Computed values

B2GP-PLYP-D3(BJ)//ωB97X-D3(BJ) predicts that the gas-phase dissociative ionization e⁻ + C2HF → C2H + F⁺ + 2 e⁻ (parent molecule: fluoroacetylene) (remark: this method's mean absolute error is over its lab check's limit) has a thermochemical onset at 0 K of 22.99 eV.
B2GP-PLYP-D3(BJ)//ωB97X-D3(BJ) gives the gas-phase ion-pair formation e⁻ + MoMe(CO) → MoMe⁻ + CO⁺ + e⁻ (remark: not checked against measurements; spin-contaminated) a thermochemical onset at 0 K of 14.56 eV.
B2GP-PLYP-D3(BJ)//ωB97X-D3(BJ) predicts that the gas-phase dissociative ionization e⁻ + Y(OH)3 → Y(OH)2⁺ + OH + 2 e⁻ (remark: not checked against measurements) has a thermochemical onset at 0 K of 10.96 eV.
PBE0-D3(BJ)//ωB97X-D3(BJ) predicts that the gas-phase dissociative electron attachment e⁻ + c-Si6H12 → H11Si6⁻ (SMILES [SiH]1[SiH2][SiH2][SiH2][SiH2][SiH2]1) + H (parent molecule: cyclohexasilane) (remark: not checked against measurements) has a thermochemical onset at 0 K of 1.09 eV.
ωB97M-V//ωB97X-D3(BJ) gives the gas-phase dissociative electron attachment e⁻ + TaHCl4 → TaCl4⁻ + H (remark: not checked against measurements; a ground state's spin is unsure) a thermochemical onset at 0 K of 0.47 eV.
B2GP-PLYP-D3(BJ)//ωB97X-D3(BJ) gives the gas-phase dissociative electron attachment e⁻ + RhOBr → RhO⁻ + Br (remark: not checked against measurements) a thermochemical onset at 0 K of 1.39 eV.
CCSD(T)//ωB97X-D3(BJ) gives the gas-phase dissociative ionization e⁻ + InMe3(OH2) → InMe2(OH2) + CH3⁺ + 2 e⁻ (remark: not checked against measurements) a thermochemical onset at 0 K of 12.63 eV.
r2SCAN-D4//ωB97X-D3(BJ) predicts that the gas-phase ion-pair formation e⁻ + InMeEt → InMe⁺ + C2H5⁻ + e⁻ (remark: not checked against measurements) has a thermochemical onset at 0 K of 8.54 eV.
ωB97M-V//ωB97X-D3(BJ) gives the gas-phase ion-pair formation e⁻ + MoCp(CO)2 → MoCp(CO)⁻ + CO⁺ + e⁻ (remark: not checked against measurements; a ground state's spin is unsure) a thermochemical onset at 0 K of 15.39 eV.
ωB97M-V//ωB97X-D3(BJ) gives the ionizing collision of an electron with a free BCl₂Br molecule producing BClBr + Cl⁺ + 2e (remark: not checked against measurements) a thermochemical onset at 0 K of 18.13 eV.
ωB97M-V//ωB97X-D3(BJ) gives the NCO⁺ + AlH₂ + 2e⁻ fragmentation channel of gas-phase AlH₂(NCO) under electron impact (remark: not checked against measurements) a thermochemical onset at 0 K of 17.05 eV.
PBE0-D3(BJ)//ωB97X-D3(BJ) predicts that the gas-phase dissociative ionization e⁻ + GaMe2(OCH2CF3) → GaMe(OCH2CF3)⁺ + CH3 + 2 e⁻ (remark: not checked against measurements) has a thermochemical onset at 0 K of 9.68 eV.
r2SCAN-D4//ωB97X-D3(BJ) predicts that the gas-phase ion-pair formation e⁻ + Ga(EtCp)Me → Ga(EtCp)⁺ + CH3⁻ + e⁻ (remark: not checked against measurements) has a thermochemical onset at 0 K of 8.25 eV.
ωB97M-V//ωB97X-D3(BJ) predicts that the gas-phase dissociative ionization e⁻ + RhCp(CO)(PF3) → RhCp(CO) + PF3⁺ + 2 e⁻ (remark: not checked against measurements; a ground state's spin is unsure) has a thermochemical onset at 0 K of 13.67 eV.
ωB97M-V//ωB97X-D3(BJ) predicts that electron-impact ion-pair formation from gas-phase MoHF₄ giving MoF₄⁺ and H⁻ (remark: not checked against measurements) has a thermochemical onset at 0 K of 10.54 eV.
B2GP-PLYP-D3(BJ)//ωB97X-D3(BJ) predicts that the gas-phase dissociative electron attachment e⁻ + In(MeCp)Me2 → InMe2 + MeCp⁻ (remark: not checked against measurements) has a thermochemical onset at 0 K of 0.97 eV.